Calculated properties

Mn5Si3-type Y₅Si₃ by PBEsol => atomic volume 24 Å³ per atom